Calculated properties

HSE06 ΔSCF run on SiO2/4H-SiC (polar faces), Si atom (bonded to 4 C at 1.80 to 1.87 Å; bonded to the added C; 3.5 Å into the 4H-SiC from the interface at the C face (000-1) of 4H-SiC) at interstitial C (charge +1; spin moment 1 μB; 5.3 Å into the 4H-SiC from the interface at the C face (000-1) of 4H-SiC) in a stack (remark: atoms' shifts narrowly missed their lab check; one small model of the interface; the mean of any spin-split line; the frozen core made Si's shifts 12% too large in test molecules) finished: Si 2p core-level shift (CLS) referenced to the same atom in the defect-free cell = 0.39 eV
HSE06 ΔSCF run on SiO2-covered Si(110), Si atom (bonded to 4 O at 1.58 to 1.74 Å; 2.3 Å from the defect's centre; 2.4 Å into the amorphous SiO2 from the interface) at interstitial H (charge +1; 1.3 Å into the amorphous SiO2 from the interface) in a stack (remark: atoms' shifts narrowly missed their lab check; one small model of the interface; the frozen core made Si's shifts 12% too large in test molecules; includes this model's interface dipole) finished: silicon 2p core-electron binding energy relative to its average inside the Si with the defect absent = 4.86 eV
r2SCAN ΔSCF run on Si, substitutional zirconium atom, charge 0, atom: Si with 4 Si at 2.36 to 2.38 Å, 3.7 Å from the defect (remark: such values missed their lab check; one k-point can split like atoms by about 0.3 eV; the frozen core may make Si's shifts 10 to 20% too large) finished: Si 2p core-level shift relative to the perfect crystal = 0.16 eV, initial-state term of ΔE_B(Si 2p) (defective minus perfect crystal) = 0.20 eV, core-hole screening component of the silicon 2p XPS chemical shift vs. the defect-free crystal = -0.04 eV